- Zr2N2S (space group P-3m1): PET-OMat-S (machine-learned potential) formation enthalpy -1.76 eV per atom